HSE06 run on amorphous HfSiO4, In on Si's site, mean over sites (remark: this method missed its lab check; a learned potential made the glass; often inside a band) finished: vertical charge transition level above the VBM, charge -2 to -3 = 5.83 eV, vertical defect level below E_c, charge state -2 to -3 = 0.12 eV
r2SCAN run on amorphous Fe57B35Zr8 (remark: a learned potential made the glass) finished: density ρ = 6.91 g/cc
HSE06 run on amorphous HfAl2O5, Ga on Al's site (remark: this method missed its lab check; a learned potential made the glass) finished: standard deviation over sites of the vertical charge transition level above the VBM, charge -1 to 0 = 0.27 eV, standard deviation over sites of the vertical charge transition level above the VBM, charge -2 to -1 = 0.67 eV
r²SCAN+rVV10 run on amorphous Si89Ba11 oxide (remark: a learned potential made the glass; this method failed its lab check; its conductivities tend to be low) finished: Allen–Feldman thermal conductivity κ_AF at T = 100 K = 0.406 W/m-K, Allen–Feldman thermal conductivity κ_AF at T = 150 K = 0.559 W/m-K, Allen–Feldman thermal conductivity κ_AF at T = 200 K = 0.668 W/m-K, Allen–Feldman thermal conductivity κ_AF at T = 250 K = 0.747 W/m-K, Allen–Feldman thermal conductivity κ_AF at T = 400 K = 0.893 W/m-K, Allen–Feldman thermal conductivity κ_AF at T = 500 K = 0.947 W/m-K